Within r2SCAN, dysprosium ruthenium silicide (DyRuSi2) (Cmcm) is found to have a bulk elastic modulus of 137 GPa.

Within r2SCAN, magnesium tin arsenide (MgSnAs2) (P-4m2) is found to have a modulus of rigidity of 25 GPa and an elastic modulus of 65 GPa.

Within r2SCAN, Si2As2H7 (P21/c) is found to have a modulus of rigidity of 3 GPa and an elastic modulus of 7 GPa.

The (112) surface of intermetallic Ta4PtZn2 (I4/mmm) was studied in r2SCAN, where its work function φ equals 4.12 eV.